First-principles data

AM05 predicts that MoCs4S4 (#215) has a V/N of 38.1 Å3/atom.
r2SCAN gives Zn3Be2S5 (#160) (uniaxial [0001] strain of +2.4%) a V/N of 17.8 Å3/atom.
r2SCAN predicts that Ti2Al2C3 (C2/m) (on the lattice of Hf2Al2C3) has a N(E) within ~0.2 eV of E_F of 0.471 states/eV per atom.
MS1 predicts that Mo3Ru2Cu3 (R32) has a N(E) within ~0.2 eV of E_F of 0.620 states/eV per atom.
HSE06+D3(BJ) gives SeS2 (P-3m1) (remark: doubtful: it includes the strain energy of another functional's geometry) a relative energy E_rel (reference: R-3m structure) of -5.09 meV atom⁻¹.
AM05 predicts that AuSbO2 (#166) ((0001) plane strained biaxially by -3%) has a strain-induced change in total energy of 8.535 meV atom⁻¹ and a half-trace of the in-plane stress tensor (compression negative) of -2.562 GPa.
MACE-MPA-0 (machine-learned potential) gives Ni6VSi (#123) (uniaxial [100] strain of +0.8%) a V/N of 11.0 Å3/atom.
r2SCAN+D3(BJ) gives SrB6 (strontium hexaboride) (#221) a V/N of 10.4 Å3/atom.